Computed values

Compound  Symmetry  Theory  Mass density [g cm⁻³]  Energy above the convex hull of competing phases [meV atom⁻¹]  DOS(EF) [per eV per atom]
TiFe₂Ni₄Zn₂Al₃  P-3m1, #164  DFT (PBEsol)  7.16  26  0.74